1. β-Ga₂O₃, Ti_Ga-Zn_Ga pair, charge +1, spin 1/2, on the Ga site with 4 O at a mean 1.84 Å and the Ga site with 6 O at a mean 2.00 Å, about C1 symmetry, nucleus: Ti with 6 O at 1.81 to 2.14 Å, part of the defect, 4.65 Å from the atom with the most spin: r2SCAN on HSE06 geometries net unpaired spin inside the atomic Voronoi polyhedron -0.001 electrons
2. amorphous ZnSnO3, reaction Zn-O + H2 → Zn-H + H-O of one molecule with one Zn-O bond, lowest found in a search over such bonds: rev-vdW-DF2 on r2SCAN+rVV10 geometries (remark: barely checked against measurements; a learned potential made the glass; probably about 0.2 eV too low, to judge by coupled cluster on molecules; the search is unsure in glasses with a metal; reducing the cations instead may be far more favourable; the molecule may have easier ways to react; includes a lasting rearrangement of the glass) barrier height ΔE‡ relative to the infinitely separated molecule and glass 0.89 eV
3. RhAl [Pm-3m], randomly placed F atoms on Rh sites, 11.8 per 100 lattice sites, or 24% of the Rh sites: GGA-PBEsol (remark: the lattice partly rebuilt itself on relaxing) typical F–F nearest-neighbor distance 2.35 Å, typical dNN(F→Rh) 2.77 Å, typical dNN(F→Al) 1.89 Å, typical Rh–Rh nearest-neighbor distance 2.91 Å, typical dNN(Rh→Al) 2.51 Å, typical Al–Al nearest-neighbor distance 2.88 Å
4. Ca/Nb co-doped tetragonal ZrO₂ (P42/nmc) with 6.25% Ca and 12.5% Nb on the cation sites, σ = 0, single SQS configuration, Zr₂₆Nb₄Ca₂O₆₄: r2SCAN+rVV10 (remark: this method missed its lab check; the cell is held, and may deform if free; linear only in small fields; functionals disagree widely) mean static relative permittivity at constant strain 64.7, smallest principal value of εr^S (static) 19.5, ε2^S (static, ε1^S ≤ ε2^S ≤ ε3^S, principal values) 76.5, largest principal static dielectric constant at fixed strain 98.1
5. the aqueous cleavage of the Si-O bond of SiF3-OZr(OH)3 (a cluster model of a silicate of Zr) by F⁻, 3 further explicit waters, etchant at 1 mol/L, associative path: ωB97M-V/C-PCM//B3LYP-D4 (remark: this method missed its lab check; includes the metal's uptake of water; the metal may hold too few waters; forms with a further bridge, which can be much lower, were left out) G(reactant complex) − G(separated reactants) at 25 °C -62.3 kJ mol⁻¹, ΔG‡(TS1) vs. separated reactants (Si–F formation, 25 °C) -60.8 kJ mol⁻¹, G(first intermediate, adduct) − G(separated reactants) at 25 °C -81.5 kJ mol⁻¹, Gibbs free energy change from the isolated reactants to the second transition state (involving 2 H transfers) at 25 °C -41.7 kJ mol⁻¹, relative free energy at 25 °C of the adduct formed as the second intermediate, with the sum of the isolated reactants set to zero -61.6 kJ mol⁻¹, free energy of the third transition state (Si–O bond forming, hydrogen transfer) with respect to the isolated reactants at 25 °C -39.5 kJ mol⁻¹
6. an extra C atom in amorphous Al60Ti40, in one cell, at the highest saddle of the easiest endless path, with nearby atoms Ti 1.97, Ti 1.97, Ti 2.00, Al 2.07 Å away, without zero-point energy: r²SCAN (remark: not checked against measurements; for H in metallic glasses such barriers are mostly above the measured ones; a learned potential made the glass) permeation activation energy per atom relative to diamond 0.88 eV, diffusion barrier 2.21 eV
7. amorphous InGaZnO_x (In/Ga/Zn molar ratio 2/1/2), Zn atom (neighbours O at 1.90, 1.92 and 1.94 Å; nearest metal Zn at 2.77 Å; 2.52 Å from the defect) at an O vacancy (charge +2; the missing O was bonded to 2 In and 1 Zn; nearest metals In at 2.2 Å, In at 2.3 Å, Zn at 2.5 Å, Zn at 2.9 Å and Ga at 3.5 Å): r2SCAN ΔSCF (remark: not checked against measurements; a learned potential made the glass; without the cell's charged background, about 0.2 eV higher per unit of positive charge) EB(Zn 2p) − ⟨EB(Zn 2p, defect-free film)⟩ 1.17 eV
8. clean Pt(111), ordered monolayer of the alkyne C8H6 (R-C≡CH → RCC* + ½ H2, R = phenyl): r2SCAN+rVV10 on rev-vdW-DF2 geometries (remark: this kind of calculation missed its lab check; at one density or more, includes a rearrangement of the surface) most favourable monolayer density in terms of energy per molecule (of 3.75, 4.28 and 5) 3.75 molecules/nm²